{"compound": "HfSiO4", "space_group": "I41/amd", "system": "N on O's site next to Si on Hf's site, in its lowest form at each charge", "method": "HSE06", "remark": "not checked against measurements", "relaxation volume in charge state -1 with the Fermi level at the valence band maximum [Å^3]": -4.4, "ΔV_rel (q = -1, E_F = E_C) [Å^3]": -8.4, "change in formation energy per unit tensile biaxial strain in the (001) plane for charge state -1 with the Fermi level at the valence band maximum [meV/%]": 241, "strain derivative of the defect formation energy for uniaxial stress along [100] (tensile strain positive), charge state -1, E_F at the VBM, minimum over defect orientations [meV/%]": 60, "formation energy change per unit tensile strain under [100] uniaxial stress, highest value over orientations, q = -1, E_F at the valence band maximum [meV/%]": 169}
{"compound": "galena (PbS)", "space_group": "Fm-3m", "system": "Zr on Pb's site", "method": "HSE06 + a hydrogenic model with r²SCAN's band mass", "remark": "spin-orbit coupling matters here, and is left out; less sure for a partly filled d or f shell; this method missed its lab check", "E(1+/2+) - E_VBM [eV]": 0.80, "E_CBM - E(1+/2+) [eV]": 0.00, "E(0/1+) - E_VBM [eV]": 0.80, "E_CBM - E(0/1+) [eV]": 0.00}
{"compound": "decomposition of adsorbed MoCl4 to adsorbed MoCl3 and adsorbed Cl on silicon-terminated tetragonal MoSi2(112) with 16.9 extra silicon atoms preadsorbed per square nanometer", "system": "1.24 nm² cell", "method": "optB88-vdW//rev-vdW-DF2", "remark": "the same calculation in rev-vdW-DF2 missed its lab check on clean surfaces' barriers; the layer has a lower arrangement that the search missed; the surface itself rearranges; counts from the reactant's rearranged layer; the barrier may be too low, as DFT didn't follow the whole path", "saddle-point energy with respect to the gaseous reactant [eV]": -2.70}
{"compound": "cubic Sc2O3", "space_group": "Ia-3", "system": "Al on Sc's site next to Zr on Sc's site, charge -1, on the Sc site with 6 O at 2.12 Å and the Sc site with 6 O at 2.08 to 2.16 Å, atom: O with 1 Al at 1.99 Å, 2 Sc at 2.12 to 2.18 Å and 1 Zr at 2.22 Å, 2.0 Å from the defect", "method": "PBEsol ΔSCF on r²SCAN geometries", "remark": "such values missed their lab check", "O 1s core-level binding energy shift from the defect-free crystal [eV]": -0.14}
{"compound": "InGaZnO4 in a low-density amorphous state at 5.24 g/cm³", "system": "O atom (of a hydroxyl; neighbours Ga at 1.88 Å (which has 4 O), Zn at 2.17 Å (4 O); H at 0.972 Å; 0.97 Å from the defect) at interstitial H (charge +1; as a hydroxyl; nearest metals Ga at 2.4 Å, Zn at 2.7 Å, Zn at 2.9 Å, Zn at 2.9 Å and Ga at 3.1 Å), 1 eV broadening, energy scale calibrated to ZnO's measured peak", "method": "r²SCAN with half a core hole", "remark": "such values missed their lab check; a learned potential made the glass", "O K-edge absorption onset at a cross section of 0.25 Mb [eV]": 533.99, "E_centroid (O K-edge XAS, 528–548 eV) [eV]": 539.99, "position of the only O K-edge absorption peak [eV]": 537.5}
{"compound": "gaseous SiH(OH)3", "system": "name: trihydroxysilane", "method": "binary-encounter-Bethe (BEB) theory on G0W0 levels//ωB97X-D3(BJ)", "remark": "not checked against measurements", "total ionisation cross section σ_ion for 15 eV electrons [Å²]": 0.574, "total ionisation cross section σ_ion for 20 eV electrons [Å²]": 2.28, "total ionisation cross section σ_ion for 30 eV electrons [Å²]": 5.12, "total ionisation cross section σ_ion for 50 eV electrons [Å²]": 7.83, "total ionisation cross section σ_ion for 70 eV electrons [Å²]": 8.70, "total ionisation cross section σ_ion for 100 eV electrons [Å²]": 8.82}
{"compound": "wurtzite AlN", "space_group": "P63mc", "system": "O on N's site next to Zr on Al's site, charge 0, spin 1, about Cs symmetry, nucleus: Al with 4 N at 1.87 to 1.91 Å, 2.9 Å from the atom with the most spin, mean of 2 alike", "method": "r²SCAN on HSE06 geometries", "remark": "the ground state is unsure; the isotropic part lacks core polarization", "a_iso(²⁷Al) [MHz]": 6.75, "²⁷Al anisotropic hyperfine constant b (A∥ = a + 2b) [MHz]": 0.62}
{"compound": "single Co adatom at a type-A step edge (square microfacet) of Rh(111)", "method": "PBEsol", "remark": "the same calculation in r2SCAN+rVV10 missed its lab check on barriers", "activation energy for adatom hopping on the upper terrace [eV]": 0.230, "activation energy for adatom hopping along the foot of the step [eV]": 0.729, "step-descent barrier by hopping, from the upper step edge [eV]": 0.591, "ES barrier for descent by hopping, E_saddle(step) − E_saddle(terrace) [eV]": 0.467, "push-out barrier for step descent, from the upper edge [eV]": 0.518, "ES barrier for descent by exchange, E_saddle(step) − E_saddle(terrace) [eV]": 0.395}
{"compound": "SnO2 (P42/mnm) doped on the O site at an atomic ratio Se/(Se + O) = 1.04% (5.7×10²⁰ cm⁻³)", "system": "periodic array of neutral dopants, at the undoped r2SCAN lattice, site symmetry m", "method": "r²SCAN", "remark": "not checked against measurements; another form is close in energy, and other methods may prefer it", "mean radius R_1 of the first coordination shell of Se [angstrom]": 2.411, "distance from Se to its closest neighboring atom [angstrom]": 2.376, "largest first-shell Se–neighbor separation [angstrom]": 2.428, "shift of Se away from its nominal lattice site [angstrom]": 0.59, "⟨d_NN⟩ of the replaced atom in the pure host [angstrom]": 2.064, "mean Δa/a_0 (free cell) [%]": 0.327}
{"compound": "uncovered β-Ga2O3 (010) surface", "system": "ordered monolayer of the alcohol C10H5F17O (R-OH → RO* + H*, R = 1H,1H,2H,2H-perfluorodecyl, H* on a surface anion), 2.91 molecules per nm², 2 per cell", "method": "rev-vdW-DF2", "remark": "this kind of calculation missed its lab check", "film thickness from the topmost atom of the uncoated substrate to the topmost atom of the monolayer, ignoring hydrogen [angstrom]": 11.8}
{"compound": "OH/H-terminated Si(100)-(2×1) (one of each per dimer, all OH on the same side of the dimer row)", "system": "band of the bend of SiH bonded to three Si (2 modes per cell) at the reacting site before the step O-H* + O-HfCl3* → (O)2HfCl2* + HCl (earlier: HfCl4 binds at O-H and loses Cl as HCl), 1.2 nm² cell", "method": "rev-vdW-DF2", "remark": "not checked against measurements", "IR band intensity per simulation cell (electric field along the surface normal) [km/mol]": 1.2}
{"compound": "gas-phase dissociation RuH(hfac)(CO)2 → Ru(hfac)(CO)2 + H", "system": "hfac: hexafluoroacetylacetonato", "method": "PBE0-D3(BJ)//ωB97X-D3(BJ)", "remark": "not checked against measurements", "bond cleavage energy at 0 K [eV]": 2.73}
{"compound": "gaseous Pt(CO)2(thf)", "system": "name: dicarbonyl(tetrahydrofuran)platinum", "method": "ωB97X-D3(BJ)", "zero-point energy [eV]": 3.677}
{"compound": "Ta2N", "space_group": "P-3m1", "system": "self-supporting film (orientation (10-10), thickness 0.71 nm), 8 atomic layers, both faces Ta-terminated and cut 0.89 Å above the next Ta layer", "method": "PBEsol on rescaled r²SCAN geometries", "remark": "not checked against measurements", "E − E_bulk per atom (0 K, μ of excess atoms set to that of metallic Ta) [eV/atom]": 0.679, "E_excess/A_nominal at 0 K (surplus atoms vs. metallic Ta) [J m⁻²]": 2.91}
{"compound": "Ti–O bond cleavage in Ti(OH)3-OTi(OH)3 (a cluster model of TiO2) by H2O2 in aqueous solution with the reagent's O–O bond left intact", "system": "3 further explicit waters, etchant at 1 mol/L, a path on which the metal first binds the new group", "method": "ωB97M-V/SMD//B3LYP-D4", "remark": "this method missed its lab check; includes the metal's uptake of water; the metal may hold too few waters; forms with a further bridge, which can be much lower, were left out", "ΔE_elec of the reactant complex vs. separated reactants [kJ mol⁻¹]": -84.2, "E_el(TS1, Ti-O formation) − E_el(separated reactants) [kJ mol⁻¹]": -68.3, "relative electronic energy of IM1 with the bond uncleaved and a new non-water group on the metal center (separated reactants as zero) [kJ mol⁻¹]": -78.3, "electronic energy of the second transition state (hydrogen transfer) with respect to the isolated reactants [kJ mol⁻¹]": -66.0, "electronic energy of IM2 (uncleaved, with a new non-water group attached to the metal) relative to the sum of the isolated reactant energies [kJ mol⁻¹]": -100.9, "third-step (H transfer) transition-state electronic energy relative to the reactants at infinite separation [kJ mol⁻¹]": -93.2}
{"compound": "intermediate no. 3 in the aqueous HF reaction that cleaves the Si-N bond of Si(NH2)2(OH)-NHSiH3, a silicon-nitride cluster model", "system": "6 further explicit waters, etchant at 1 mol/L, associative path; at this point: adduct", "method": "ωB97M-V/SMD//B3LYP-D4", "WBI(Si–N_leaving)": 0.78, "intrinsic atomic orbital partial charge on the central silicon atom [e]": 1.78, "IAO atomic charge on the departing N atom [e]": -1.18}